transition-state theory on rev-vdW-DF2//r²SCAN+rVV10 (no better than guessing on published processes) run on bare TiN(100) substrate compared with an amorphous Si3N4 substrate exposing 4.3 NH2 and 4.3 NH sites per nm², initial uptake of MoF6 after the inhibitor butanethiol (100 Pa; a layer with a one-molecule gap in each cell wherever it stays), precursor at 10 Pa (remark: this method missed its lab check on sticking probabilities; first steps on ideal surfaces, not a film's selectivity; one patch of a glass that a learned potential made; the slab has a lower form; this approach missed its lab check on selectivity; uptake on TiN(100) is rough) finished: base-10 logarithm of the TiN(100)-to-Si3N4 uptake rate ratio at 250 °C = 2.2, base-10 logarithm of the TiN(100)-to-Si3N4 uptake rate ratio at 400 °C = 2.8
scalar-relativistic PBE0 run on Rb + Hf system (two neutral atoms in free space), lowest electronic state found, relative to the separate atoms (remark: not checked against measurements; lacks spin-orbit coupling, which matters here) finished: two-body interaction energy at 1.1 Å separation = 145.6 eV, two-body interaction energy at 1.2 Å separation = 96.89 eV, two-body interaction energy at 1.3 Å separation = 65.56 eV, two-body interaction energy at 1.4 Å separation = 44.83 eV, two-body interaction energy at 1.5 Å separation = 31.01 eV, two-body interaction energy at 1.6 Å separation = 21.45 eV
LDA run on α-In2Se3-structured In2S3 single layer, at -1% biaxial strain, in a form with sixfold metals and the middle anion moved along a lattice vector, on the polar form's lattice (remark: not checked against measurements) finished: total energy referenced to the polar state = -77.55 meV per 5-atom cell
r²SCAN+rVV10 run on Pt (111), bare, reaction MoCl5 → MoCl4* + Cl* at a full inhibitor layer of 3-hexyne (bound by hexyne → C6H9* + ½ H2; 3.0 per nm²), 1.67 nm² cell (remark: not checked against measurements; a surface atom is drawn up, over an unknown barrier) finished: reaction energy to the adsorbed products, relative to the separated reactants = 0.39 eV
RPBE run on θ-CuAl2, vanadium-for-copper substitution (remark: not checked against measurements) finished: Ω_rel = 5.4 Å^3, site-projected magnetic moment at the solute, μ_solute = 0.8 Bohr magnetons, total magnetization change on defect formation = 1.0 Bohr magnetons, slope of the defect formation energy versus biaxial strain in the (001) plane (tensile positive) = -65 meV/%, ∂E_form/∂ε for [100] uniaxial loading with free lateral relaxation, tensile strain positive = -21 meV/%
HSE06 run on monoclinic HfO2 (space group P2_1/c), nickel-for-hafnium substitution (NiHf), charge +2, spin 1, about C1 symmetry, nucleus: O with 3 Hf at 2.14 to 2.20 Å, 2.58 Å from the atom with the most spin (remark: a lower, rearranged state exists) finished: ¹⁷O Fermi contact term = -25.2 MHz, anisotropic part b of the ¹⁷O hyperfine interaction (A∥ = a_iso + 2b) = -60.3 MHz, ¹⁷O quadrupole coupling constant = -12.7 MHz, ηQ = 0.03, N↑ − N↓ in the atom's Voronoi cell = 0.771 electrons, l = 0 projected spin population in the atom's PAW sphere = 0.012 electrons
harmonic transition-state theory on optB88-vdW//rev-vdW-DF2 run on splitting of chemisorbed SiHBr3 into adsorbed SiHBr2 and a bromine adatom on Si-terminated NbSi2(10-12) (remark: the same calculation in rev-vdW-DF2 missed its lab check on barriers; a lower path, on which other bonds change too, may exist; further bonds break past the saddle) finished: log10 k_fwd (s⁻¹) at 200 °C = 9.0, log10 k_fwd (s⁻¹) at 300 °C = 9.5, log10 k_fwd (s⁻¹) at 400 °C = 9.9, log10 of the site-normalized backward rate constant in s⁻¹ at unit coverages, 300 °C = -0.3, base-10 logarithm of the reactive sticking coefficient at 300 °C = -2.5
r²SCAN-D4//ωB97X-D3(BJ) run on gaseous RuO2F⁺, triplet, cation of: fluorodioxoruthenium (remark: the singlet is spin-contaminated, so the true gap may differ much; a ground state's spin is unsure) finished: relative electronic energy of the singlet (triplet = 0) = 0.06 eV
r²SCAN with half a core hole run on amorphous InZnO_x (In/Zn = 1/3), O atom (of those within 4 Å) whose 1s level changes most at an O vacancy (charge +2) (remark: such values missed their lab check; a learned potential made the glass; some sites include a lasting rearrangement of the glass) finished: 1σ spread in the O K-edge centroid shift across 16 sites = 0.23 eV, O K-edge absorption centroid shift relative to the same atom without the defect, averaged over the 4 sites coordinated by 2 In and 2 Zn = -0.08 eV, O K-edge absorption centroid shift relative to the same atom without the defect, averaged over the 6 sites coordinated by 1 In and 3 Zn = -0.07 eV, shift of the centroid of the O K-edge absorption (relative to the same atom without the defect, mean over the 3 sites where it's bonded to 4 Zn) = -0.30 eV
r²SCAN run on a-In–Ga–Zn–O with cation ratio In:Ga:Zn = 4:2:3, In atom (with a share of the trapped electrons; neighbours O at 2.13, 2.17 and 2.25 Å; nearest metal In at 2.95 Å; 1.88 Å from the defect) at an O vacancy holding one H (charge -1; as H on metal; the missing O was bonded to 3 In and 1 Zn; nearest metals In at 1.9 Å, In at 2.2 Å, In at 2.2 Å, In at 2.4 Å and Zn at 2.9 Å) (remark: a learned potential made the glass; it may ionize in a larger cell; metals trap two of the electrons, and in HSE06 such forms are almost never as stable as charge +1) finished: increase in s-electron count within the atomic sphere relative to the same atom without the defect = 0.18
scalar-relativistic r²SCAN run on system of two uncharged Rh atoms in free space, lowest electronic state found finished: energy difference ΔE between the second-lowest and lowest electronic configurations found at a separation of 0.35 Å = 0.22 eV, energy difference ΔE between the second-lowest and lowest electronic configurations found at a separation of 0.45 Å = 0.78 eV, energy difference ΔE between the second-lowest and lowest electronic configurations found at a separation of 0.5 Å = 0.55 eV, energy difference ΔE between the second-lowest and lowest electronic configurations found at a separation of 0.6 Å = 0.15 eV, energy difference ΔE between the second-lowest and lowest electronic configurations found at a separation of 0.7 Å = 0.72 eV, energy difference ΔE between the second-lowest and lowest electronic configurations found at a separation of 0.8 Å = 0.51 eV
rev-vdW-DF2 run on dissociation of adsorbed Al(N(CH3)2)(Cp) into adsorbed Al(Cp) and N(CH3)2 fragments on the Al/Ir-terminated IrAl(110) surface (remark: this method missed its lab check; the barrier may be far too high, as the path may not begin at the reactant's lowest pose) finished: activation energy from the adsorbed reactant = 1.18 eV
r²SCAN run on O vacancy in an W(110)-electrode stack of amorphous Al2O3 holding 6.2 more O per nm², 1.3 Å from the electrode's outer plane at interface 1, at a site bonded to 1 Al + 3 W, 8.8×10¹³ per cm² (remark: one site in one model; includes a wider rearrangement of the stack; not checked against measurements) finished: defect formation energy at the electrode Fermi level, referenced to O2 molecules = 4.29 eV, O scavenging energy, site to electrode interstitial (negative if favorable) = 4.66 eV, ΔE_seg of O from this site to the nearer interface (negative = favourable) = -0.13 eV
ωB97M-V//ωB97X-D3(BJ) run on gaseous TeOCl, name: chlorooxotellurium finished: cation relaxation energy (E_relaxed − E_neutral geometry) = -0.11 eV
ωB97M-V/C-PCM//B3LYP-D4 run on wet chemical oxidation of the In-N bond in InN (cluster model InCl2(H2O)-NH2) by aqueous H2O2, 3 further explicit waters, etchant at 1 mol/L, multistep oxidation (remark: this method missed its lab check; no saddle was found, so a constrained structure stands in for it; includes the metal's uptake of water; the metal may hold too few waters) finished: Gibbs free energy change at 25 °C from the separated reactants to transition state 1 (In-O bond-forming step) = 54.0 kJ/mol
harmonic transition-state theory on r²SCAN+rVV10//rev-vdW-DF2 run on cleavage of SiI2CH3* into CH3* and SiI2* on PtSi(011) terminated by Si (axis convention b < a < c) (remark: the same calculation in rev-vdW-DF2 missed its lab check on barriers) finished: log10 k_fwd (s⁻¹) at 200 °C = -1.1, log10 k_fwd (s⁻¹) at 300 °C = 1.4, log10 k_fwd (s⁻¹) at 400 °C = 3.1, log10 of the site-normalized backward rate constant in s⁻¹ at unit coverages, 300 °C = -1.7